DFT results

According to DD-PBE0 on HSE06 geometries, Hg incorporated on the Si sublattice (Hg_{Si}) in 4H-silicon carbide (4H polytype, charge -1, spin 1/2, on the hexagonal site of Si, about C1 symmetry, nucleus: Si with 4 C at 1.85 to 1.90 Å, 5.01 Å from the atom with the most spin) (remark: rough, as it's sensitive to the k-mesh; the isotropic part lacks core polarization) has an isotropic ²⁹Si hyperfine coupling a of 14.2 MHz and an axial ²⁹Si hyperfine coupling b (A∥ = a + 2b) of -1.47 MHz.